[HSE06] Ge monovacancy near the interface between GeO₂ and Ge(001), site with 4 bonded Ge neighbours, 2.1 Å into Ge from interface 1 (remark: one site in one model; the defect moves or rebonds away from this site; includes a wider rearrangement of the stack; not converged with the cell's size; this method missed its lab check): ε(0/-1) − E_VBM, Ge = 0.26 eV, CTL (0/-1) depth below the Ge CBM = 0.41 eV, E(0/-1) − EV, with EV of amorphous GeO₂ = 3.80 eV, E_CBM(a-GeO₂) − ε(0/-1) = 1.38 eV, ε(-1/-2) − E_VBM, Ge = 0.45 eV, CTL (-1/-2) depth below the Ge CBM = 0.21 eV